{"compound": "BaLa₂O₂F₄", "space_group": "I4/mmm", "method": "r2SCAN meta-GGA", "net magnetic moment [μB per atom]": 0.00}